formula & system & functional & remark & Zr 3d5/2 chemical shift referenced to the substrate's own Zr 3d5/2 line [eV] & Zr 3d5/2 core-level shift excluding final-state screening, relative to the same line of the substrate [eV] & screening component of the substrate-referenced zirconium 3d5/2 binding-energy shift [eV] \\
\hline
hydroxylated ($\bar{1}$11) face of monoclinic-phase ZrO$_2$ bearing 4.5 bridging OH groups per square nanometer & surface Zr atom (bonded to 6 O, and to Cl of the adsorbate; 1.6 Å below the adsorbate-free surface's top heavy atom; one of 2 alike) beside the adsorbed product of the step O-H* + TiCl4 → O-TiCl3* + HCl, surface concentration Γ = 0.75 nm⁻² & r²SCAN ΔSCF on r²SCAN+rVV10 geometries & its lab check passed, but had no case like this; the product may have lower forms; less sure for a transition metal in a compound & 0.06 & 0.02 & 0.04 \\